DFT results

- porous organosilicate glass (SiCOH) with a CH3:Si ratio of 2:3 (Si27C18O45H54 model), one Cl2 molecule, at one cell's bottleneck, centred 2.71 Å from the nearest atom of the undisturbed glass, closest contact Cl to H 2.78 Å: r2SCAN+rVV10 (remark: not checked against measurements; the glass is a bond-switching model; for the intact gas, which may also react with the glass; what the saddle joins is unconfirmed; the barrier is only a lower bound for its path) barrier to permeation (highest point of the easiest path through the glass, relative to the free gas) -0.31 eV, barrier to diffusion (highest point of the easiest path through the glass, relative to the lowest site) 0.18 eV, zero-point correction to the barrier to permeation 0.02 eV
- amorphous SiO2 of ordinary density, built by bond switching, one Ne atom, at one cell's bottleneck, centred 2.52 Å from the nearest atom of the undisturbed glass, closest contact Ne to O 2.59 Å: PBE0-D3(BJ) on r2SCAN+rVV10 geometries (remark: the same calculation in r2SCAN+rVV10 missed its lab check on average over such films; the glass is a bond-switching model) barrier to permeation (highest point of the easiest path through the glass, relative to the free gas) 0.07 eV, barrier to diffusion (highest point of the easiest path through the glass, relative to the lowest site) 0.17 eV